DFT results

We ran ωB97M-V//r²SCAN+rVV10 on the reaction [C6H6N]* + MoO2Cl2 → Cl* + [C6H6N]MoO2Cl at a full inhibitor layer of aniline (bound by aniline + NH2* → C6H6N* + NH3; 3.8 per nm²), less one molecule per cell, on aminated (001) facet of monoclinic HfO$_2$ with bridge sites occupied by NH$_2$ at 3.8 groups/nm² and OH at 3.8 groups/nm² (1.06 nm² of surface per supercell) (remark: not checked against measurements; the slab has a lower form) and found that its overall reaction energy, separated reactants to separated products is 0.59 eV.
When hydridodimethylaluminium adsorbed on a full inhibitor layer of butanethiol (bound by BuSH → C4H9S* + ½ H2; 5.6 per nm²) on clean (100)-oriented TiN surface (1.78 nm² of surface per supercell) is calculated with transition-state theory on r²SCAN+rVV10 (remark: not checked against measurements; its electronic state is in doubt; the reference layer relaxed to a lower form; with estimated vibrations), the log10 of the molecular desorption rate constant in s⁻¹ at 150 °C is 12.7.